Task: estimate the DFT (LDA) result for Nb6CP5 in P2/m.
Answer: computed band gap 0.00 eV